Formula & Symmetry & Case & Method & Mean density of states in a window of roughly ±0.4 eV centred on E_F [states/eV per atom] \\
\hline
Ca2Mg3In & R-3m, no. 166 & Cd_Mg defect, site fraction 1/12 & DFT (PBEsol) & 0.602 \\
barium disilicide & P6/mmm, no. 191 & Y_Ba defect, site fraction 1/12 & DFT (PBE) & 0.518 \\